{"formula": "Fe5Y", "sg": "No. 191", "xc": "PBEsol", "net magnetic moment [μB/atom]": 1.53}
{"formula": "cubic NbSrO3", "case": "+2.4% isotropic strain within the (001) plane", "xc": "PBE", "remark": "doubtful", "energy relative to the unstrained cell [meV/atom]": 15.11}
{"formula": "Mg4S2SeTe", "sg": "P3m1", "xc": "PBEsol", "computed smallest direct gap [eV]": 1.347}
{"formula": "RuTiO3", "sg": "No. 161", "case": "+2% axial strain in the [0001] direction", "xc": "PBEsol", "volume [Å³/atom]": 10.0}
{"formula": "In2BN3", "sg": "No. 156", "xc": "SCAN", "mean electron effective mass [m_e]": 0.10}
{"formula": "Hf4ZrCN4", "sg": "R3m", "case": "+2% biaxial strain in the (0001) plane", "xc": "PBE", "volume [Å³/atom]": 12.2}
{"formula": "Mg3CdO4", "sg": "Pm-3m", "case": "+1% biaxial strain in the (001) plane", "xc": "BLYP", "mean electron effective mass [m_e]": 0.23}
{"formula": "TaMoS3Se", "sg": "No. 187", "case": "in the unit cell of MoReS3Se", "xc": "SCAN", "remark": "doubtful: the average over energy may be far from the value at the Fermi level itself, and can even change the other way", "density of states within about 0.4 eV of the Fermi level [states/eV per atom]": 0.294}
{"formula": "Sc2CF2", "sg": "P-3m1", "xc": "SevenNet-l3i5 (machine-learned potential)", "formation energy [eV/atom]": -2.44}
{"formula": "NbTaNa2O6", "sg": "No. 146", "xc": "MACE-MPA-0 (machine-learned potential)", "shear modulus (Hill average) [GPa]": 57.64, "Young's modulus (Hill average) [GPa]": 147.3, "elastic constant C11 [GPa]": 208.4, "elastic constant C12 [GPa]": 68.79, "elastic constant C13 [GPa]": 64.15, "elastic constant C33 [GPa]": 186.7}
{"formula": "In7NP3As3", "sg": "No. 44", "case": "+1.5% equibiaxial strain in (001), other strain components zero", "xc": "PBEsol", "energy relative to the unstrained cell [meV/atom]": 4.814, "mean in-plane stress, positive in tension [GPa]": 2.102}
{"formula": "β-gallium oxide", "case": "+3% axial strain in the [010] direction", "xc": "GFN1-xTB (tight binding)", "energy relative to the unstrained cell [meV/atom]": 4.344, "uniaxial stress, positive in tension [GPa]": 4.050}
{"formula": "NbPb2ScO6", "sg": "No. 25", "xc": "SevenNet-l3i5 (machine-learned potential)", "lowest optical phonon at the zone centre (negative if imaginary) [cm⁻¹]": -76.46}
{"formula": "ScTlS2", "sg": "No. 194", "xc": "SevenNet-0 (machine-learned potential)", "volume [Å³/atom]": 23.4}
{"formula": "MoWO6", "sg": "No. 123", "xc": "PBE", "volume [Å³/atom]": 14.0}
{"formula": "TiZr2HfO8", "sg": "No. 38", "xc": "HSE06", "computed smallest direct gap [eV]": 4.467}